orthorhombic Ca2SrTe3 (space group Immm, no. 71) | LDA (remark: doubtful) | me* 0.32 m_0